First-principles data

H-passivated Si(001)-(2×1) with nonrebonded SB step edges, reaction H* + H* → H2(g) (recombinative desorption) at two neighbouring atoms of a step's edge (Ge-H and Ge-H), 4.73 nm² cell
functional: transition-state theory on HSE06-D3(BJ)//r²SCAN+rVV10 with a ωB97M-V cluster correction
remark: r2SCAN+rVV10 missed its lab check on barriers; a spin crossing wasn't calculated; a state with two lone dangling bonds may have a lower, spin-polarized form
common logarithm of the reaction rate constant over the barrier (s⁻¹) at T = 400 °C: -3.1
common logarithm of the reaction rate constant over the barrier (s⁻¹) at T = 600 °C: 0.8
common logarithm of the reaction rate constant over the barrier (s⁻¹) at T = 800 °C: 3.3
common logarithm of the reaction rate constant over the barrier (s⁻¹) at T = 1000 °C: 4.9

α-cristobalite SiO₂(101) with 4.9 Q3 silanols (single Si-OH) per nm², reaction O-Zr(NMe2)3* + NH3 → O-Zr(NH2)(NMe2)2* + HNMe2 (co-reactant's ligand exchange; following O-H* + Zr(NMe2)4 → O-Zr(NMe2)3* + HNMe2; the grafted Zr is bonded to one O and one OH of the surface), 1.63 nm² cell
functional: transition-state theory on HSE06-D3(BJ)//r²SCAN+rVV10
remark: r2SCAN+rVV10 missed its lab check on barriers; a barrierless path may exist; a lower path may exist
base-10 logarithm of the rate constant (s⁻¹) at 300 °C, with the adsorbed state as the initial state: 2.9
base-10 logarithm of the rate constant (s⁻¹) at 400 °C, with the adsorbed state as the initial state: 4.3

otherwise adsorbate-free Si(001)-(2×1), reaction H* + H* → H2(g) (recombinative desorption) at the two atoms of one dimer (Si-H and Si-H), 2.36 nm² cell
functional: transition-state theory on RPBE//r²SCAN+rVV10
remark: r2SCAN+rVV10 missed its lab check on barriers
common logarithm of the reaction rate constant over the barrier (s⁻¹) at T = 400 °C: -3.4
common logarithm of the reaction rate constant over the barrier (s⁻¹) at T = 600 °C: 0.5
common logarithm of the reaction rate constant over the barrier (s⁻¹) at T = 800 °C: 2.9
common logarithm of the reaction rate constant over the barrier (s⁻¹) at T = 1000 °C: 4.6